First-principles data

| Compound | System | Functional | Remark | E_vac − E_CBM [eV] |
|---|---|---|---|---|
| In2Ga4Te5Se | Ga_In^{×} defect (next to 1 Ga, 2 Se and 1 Te) in a sheet, cell size N_atoms = 36 | HSEsol | doubtful | 3.5 |